Computed values

GaVO4 (I-4); mBEEF; mean electron effective mass: 2.26 electron masses
2H-tungsten(IV) telluride (P63/mmc), +2.4% (0001) biaxial strain, out-of-plane dimension fixed; rVV10; energy relative to the unstrained cell: 13.45 meV/atom; mean in-plane stress, positive in tension: 3.215 GPa